Calculated properties

Crystal	Symmetry	Case	Method	Remark	Result
Cr3Fe3Ir2	P-6m2, no. 187	substitutional Mn impurity at the Fe site, 1 in 9	r2SCAN+SOC	doubtful	N(E) within ~0.4 eV of EF 0.967 states/eV per atom
Zr3WCo2Si3	Amm2	-	WC	-	N(E) within ~0.4 eV of EF 0.575 states/eV per atom
TaNbC2	R-3m	-	GGA-PBEsol	-	N(E) within ~0.4 eV of EF 0.345 states/eV per atom
Zr4MnAl7	Amm2, no. 38	-	DFT-LDA	-	N(E) within ~0.4 eV of EF 0.736 states/eV per atom; near-EF spin polarization -0.01 %; largest local spin magnetic moment μ_spin 2.115 μB
Th2Ga	I4/mcm, no. 140	substitutional Si impurity at the Ga site, 1 in 8	GGA-PBEsol	-	N(E) within ~0.4 eV of EF 1.031 states/eV per atom
WMo3N4	P-3m1	-	GGA-PBE	-	N(E) within ~0.4 eV of EF 0.399 states/eV per atom
TiHfCN	R3m, no. 160	neutral Hf-site vacancy, 64-atom cell	r2SCAN meta-GGA	doubtful	N(E) within ~0.4 eV of EF 0.191 states/eV per atom
TiN (titanium nitride)	-	-	DFT-LDA	-	N(E) within ~0.4 eV of EF 0.410 states/eV per atom
ScGeSi	F222, no. 22	-	GGA-PBEsol	-	N(E) within ~0.4 eV of EF 0.438 states/eV per atom
LiCdSn	P63/mmc	Zn substituting for Sn, 8.33% Zn	GGA-PBE	-	N(E) within ~0.4 eV of EF 0.310 states/eV per atom
CoNi3Si4	R3, no. 146	-	GGA-PBE	-	N(E) within ~0.4 eV of EF 0.346 states/eV per atom
TaMo3S8	P-6m2, no. 187	neutral Mo-site vacancy (site 1 of 2), 36-atom cell	PBE+D3(BJ)	-	N(E) within ~0.4 eV of EF 0.400 states/eV per atom
BaCaAu2Si2	Pmm2, no. 25	neutral Ca-site vacancy, 24-atom cell	DFT-LDA	-	N(E) within ~0.4 eV of EF 0.528 states/eV per atom
Ni2ZnGe	Fm-3m	neutral Ge vacancy, 32-atom cell	revPBE	-	N(E) within ~0.4 eV of EF 0.522 states/eV per atom
TiSnSe4	P2/m, no. 10	-	optB88-vdW	-	N(E) within ~0.4 eV of EF 0.352 states/eV per atom
MoTaS4	P-6m2, no. 187	neutral Mo-site vacancy, 24-atom cell	r2SCAN+rVV10	-	N(E) within ~0.4 eV of EF 0.660 states/eV per atom